According to SG4, a chlorine-on-tellurium substitution in a sheet of Sc2PTe2 (4.17% Cl doping) has a density of electronic states g(E) within roughly 0.4 eV on either side of the Fermi level of 0.363 states/eV per atom.

At the r²SCAN level, a neutral Li interstitial in Fr2KAgF6 in Fm-3m (30-atom cell) (remark: doubtful: the average over energy may be far from the value at the Fermi level itself, and can even change the other way) shows a density of electronic states g(E) within roughly 0.4 eV on either side of the Fermi level of 0.392 states/eV per atom.

According to vdW-DF2, tetragonal FrCuF3 in I4/mcm has an E_form of -2.29 eV per atom.

According to r²SCAN, Cl substituting for Br in cubic CsYbBr3 in Pm-3m (1 in 24) (remark: doubtful: two programs disagree under PBEsol) has a calculated largest energy gap near the Fermi level of 0.905 eV and a calculated energy gap between occupied and unoccupied states of 0.905 eV.